At the r²SCAN level, RbSb(AsO4)2 in P-3, trigonal shows a distance to the next valence band of 0.00 eV. At the r²SCAN level, Na4RuH6 in R-3c shows a distance to the next valence band of 0.00 eV. At the r²SCAN level, SrSn(AsO4)2 in P-3, trigonal shows a distance to the next valence band of 0.00 eV. According to r²SCAN, MgBe2H6 in Ibam has a distance to the next valence band of 0.00 eV. According to r2SCAN+rVV10, AgMg2AlTe4 in I-42m has a distance to the next valence band of 0.03 eV. At the r²SCAN level, ErCdNpO6 in P42nm, tetragonal shows a distance to the next valence band of 0.00 eV. According to r2SCAN+rVV10, CsRb4KSb2 in P-6m2, hexagonal has a distance to the next valence band of 0.28 eV. At the r2SCAN+rVV10 level, C11H11F3N2O4S in P-1, triclinic shows a distance to the next valence band of 0.01 eV.